{"compound": "MgCd2Zn2S5", "space_group": "Cm", "method": "GGA-PBEsol", "computed bandgap [eV]": 1.70}
{"compound": "Sn₄AuCo(101) surface", "space_group": "P4/mmm, No. 123", "system": "slab thickness = 7.4 Å", "method": "r2SCAN+rVV10", "computed bandgap [eV]": 0.00}
{"compound": "ordered Cs₀.₅K₀.₅IO₃", "space_group": "Pm, No. 6", "method": "evGW0@r2SCAN", "computed bandgap [eV]": 4.95}
{"compound": "HfBaAs₂(11-20) surface", "space_group": "P6₃/mmc, No. 194", "system": "slab thickness = 8.0 Å", "method": "HSE", "computed bandgap [eV]": 0.75}
{"compound": "CuPd₃", "space_group": "P6₃/mmc, No. 194", "method": "HSE", "computed bandgap [eV]": 0.00}
{"compound": "Ta₂CuO₆(100) surface", "space_group": "P-1, No. 2", "system": "slab thickness = 3.6 Å", "method": "HSEsol", "remark": "not the ground state", "computed bandgap [eV]": 3.14, "experiment": "bulk Ta2CuO6 (phase not stated): band gap = 2.4 eV"}
{"compound": "GaZnIrTi(110) surface", "space_group": "F-43m, No. 216", "system": "slab thickness = 12.9 Å", "method": "HSE", "computed bandgap [eV]": 0.00}
{"compound": "Ti2Cu3", "space_group": "I4/mmm", "method": "HISS", "computed bandgap [eV]": 0.00}
{"compound": "BaAg4Sb2", "space_group": "P42/mnm", "method": "HSE", "computed bandgap [eV]": 0.00}
{"compound": "GaCa₂GeAs", "space_group": "P2₁/m, No. 11", "method": "r²SCAN", "remark": "doubtful: the gap is so narrow that the bands may be crossed or inverted", "computed bandgap [eV]": 0.05}
{"compound": "CuNi₂Hf(100) surface", "space_group": "I4/mmm, No. 139", "system": "slab thickness = 5.6 Å", "method": "AM05", "computed bandgap [eV]": 0.00}
{"compound": "SnNa₄Se₄(001) surface", "space_group": "P-42₁c, No. 114", "system": "slab thickness = 7.3 Å", "method": "HSE", "computed bandgap [eV]": 2.65, "experiment": "bulk SnNa4Se4 (tetragonal): band gap = 2.17 eV (single crystal)"}
{"compound": "Ga₂PBi", "space_group": "I-42d, No. 122", "method": "r²SCAN", "remark": "doubtful: the gap is so narrow that the bands may be crossed or inverted", "computed bandgap [eV]": 0.14}
{"compound": "Sn₂NiPd(10-10) surface", "space_group": "P-3m1, No. 164", "system": "slab thickness = 6.9 Å", "method": "BEEF-vdW", "computed bandgap [eV]": 0.00}
{"compound": "ordered TlCl₀.₆Br₀.₄(010) surface", "space_group": "C2/m, No. 12", "system": "slab thickness = 6.6 Å", "method": "HSE", "computed bandgap [eV]": 3.64}
{"compound": "InAgSTe", "space_group": "Cc, No. 9", "method": "HSE12", "computed bandgap [eV]": 1.45}